Computed values

Q: What does rev-vdW-DF2 give for solid Ir(hfac)3 (hypothetical molecular crystal, P21/c, primitive cell containing 4 f.u., structure prototype: the Cr analog)?
A: The mean bond length ⟨d(Ir–O)⟩ is 2.010 Å, the intermolecular d_min(F···C) is 2.98 Å, the shortest intermolecular fluorine–fluorine contact distance is 2.74 Å, the intermolecular d_min(F···H) is 2.54 Å and the intermolecular d_min(Ir···F) is 3.98 Å.

Q: What does rev-vdW-DF2 give for solid Ir(hfac)(C2H4)2 (molecular crystal, space group Pnma, 4 formula units per primitive cell, hypothetical packing copied from the Rh analogue)?
A: The mean bond length ⟨d(Ir–O)⟩ is 2.066 Å, the mean bond length ⟨d(Ir–C)⟩ is 2.124 Å, the intermolecular d_min(C···H) is 2.76 Å, the intermolecular d_min(F···H) is 2.47 Å, the shortest intermolecular hydrogen–hydrogen contact distance is 2.30 Å and the shortest intermolecular iridium–iridium contact distance is 4.00 Å.